Computed values

- the reaction CH3NC(CH3)NCH* → CH3NC(CH3)NC* + H* on Cu(111): r2SCAN+rVV10//rev-vdW-DF2 (remark: not checked against measurements) reaction energy (each species adsorbed separately) 0.12 eV
- 1H-WSe₂ monolayer, free-standing, with one top-side Se point vacancy and one Cd atom: RPBE on r2SCAN+rVV10 geometries (remark: not checked against measurements) barrier to pass through the sheet from where it lands (from above) 5.18 eV, barrier to pass through the sheet from where it lands (from below) 5.89 eV